NbW2CN2 (P3m1) by DFT-r2SCAN → density of states within about 0.4 eV of the Fermi level 0.497 states/eV per atom
NbSTe (P-3m1), same cell size and shape as MoSTe by PBE+D3(BJ) (remark: doubtful) → density of states within about 0.4 eV of the Fermi level 0.795 states/eV per atom
kagome iron monogermanide, ferromagnetic order by DFT-PBEsol → density of states within about 0.4 eV of the Fermi level 0.811 states/eV per atom, spin polarisation near the Fermi level -53.33 %, largest spin moment on one atom 1.346 μB [measured: FeGe (hexagonal, P6/mmm): ordered moment = 1.7 μB (for Fe, neutron diffraction)]
TiPtSi (Pnma), same cell size and shape as TiCoSi by DFT-PBEsol → density of states within about 0.4 eV of the Fermi level 0.364 states/eV per atom
CuMnSb (I-4m2), [110] axis strained uniaxially by +3% by DFT-PBEsol → density of states within about 0.4 eV of the Fermi level 0.400 states/eV per atom, largest spin moment on one atom 3.831 μB, energy relative to the unstrained cell 2.629 meV/atom, uniaxial stress, positive in tension 1.548 GPa [measured: unstrained CuMnSb (cubic, F-43m): ordered moment = 3.9 μB (for Mn, 4.2 K)]
AgBi2 (P21/m) by DFT-PBEsol → density of states within about 0.4 eV of the Fermi level 0.403 states/eV per atom, highest zone-centre vibration of the computed cell 107.3 cm⁻¹
Sn4C9Si3 (P3m1), at a pressure of 2 GPa by rev-vdW-DF2 → density of states within about 0.4 eV of the Fermi level 0.163 states/eV per atom
WTiO4 (Pmn2_1), at a pressure of 4 GPa by DFT-r2SCAN → density of states within about 0.4 eV of the Fermi level 0.400 states/eV per atom
Co2Ni3Si10 (I4/mmm) by DFT-PBEsol → density of states within about 0.4 eV of the Fermi level 0.178 states/eV per atom
WCoGe (P-62m), ferromagnetic order by DFT-PBE → density of states within about 0.4 eV of the Fermi level 0.987 states/eV per atom, spin polarisation near the Fermi level -15.89 %, largest spin moment on one atom 0.722 μB
ordered SnReS3.5Se0.5 (Pm) by DFT-PBE → density of states within about 0.4 eV of the Fermi level 0.365 states/eV per atom
TaW3Se8 (Pmm2), -1.5% (010) biaxial strain by DFT-PBEsol (remark: doubtful) → density of states within about 0.4 eV of the Fermi level 0.270 states/eV per atom
Co3NiSi8 (I4/mmm), +1% (001) biaxial strain by DFT-PBEsol → density of states within about 0.4 eV of the Fermi level 0.275 states/eV per atom
elemental iron (I4/mmm), +2.4% (001) biaxial strain by DFT-PBE → density of states within about 0.4 eV of the Fermi level 1.453 states/eV per atom, highest zone-centre vibration of the computed cell 252.5 cm⁻¹, largest spin moment on one atom 1.596 μB, energy relative to the unstrained cell 17.65 meV/atom, mean in-plane stress, positive in tension 10.31 GPa [measured: unstrained Fe (γ (fcc), Fm-3m): ordered moment = 0.7 μB (for Fe, approximate, metastable γ-Fe at low temperature)]
Hf6CN5 (P-3m1), [1-100] axis strained uniaxially by -0.5% by r²SCAN+rVV10 → density of states within about 0.4 eV of the Fermi level 0.263 states/eV per atom
TiNbO4 (Pmn2_1), +2.4% (100) biaxial strain, out-of-plane dimension fixed by DFT-PBE → density of states within about 0.4 eV of the Fermi level 0.411 states/eV per atom